Simulation summary

HSE06 predicts that ordered In0.5Ga0.25Al0.25N [P-42m] (ε_biax = -2% in the (001) plane) has a calculated VBM–CBM gap of 1.93 eV.

rev-vdW-DF2 gives Cd3Sn3BiAs2Sb3 [Cm] a calculated VBM–CBM gap of 0.00 eV.

PBEsol gives MgScTi [P3m1] (with the lattice vectors of MgScZr) a calculated VBM–CBM gap of 0.00 eV.

mBJ gives Mg5ZnO6 [P4/mmm] (ε_biax = +2% in the (001) plane) a calculated VBM–CBM gap of 4.64 eV.

rev-vdW-DF2 gives CaPAs [P21/m] a calculated VBM–CBM gap of 0.00 eV.

PBE0 gives LiCuHgSnS4 [I-4] a calculated VBM–CBM gap of 2.15 eV.

rev-vdW-DF2 gives SrAgI3Br3 [P1] a calculated VBM–CBM gap of 0.00 eV.

HSE06 gives SrLaCo2N2 [P-4m2] (with the lattice vectors of SrLaRh2N2) a calculated VBM–CBM gap of 0.00 eV.